Computed values

At the r2SCAN+rVV10 level, an O atom (bonded to C and Al, and to Si of the surface) of intact adsorbed AlMe2(OiPr) on fully dehydroxylated α-quartz SiO2(0001) face with surface siloxane bridges (surface coverage 0.70 nm⁻²) shows an interatomic distance between bonded O and C atoms of 1.45 angstrom, an interatomic distance between bonded O and Al atoms of 1.81 angstrom, an O(adsorbate)-Si(surface) bond distance of 1.87 angstrom and a vertical offset Δz from the highest non-H atom of the pre-adsorption surface of 1.5 angstrom.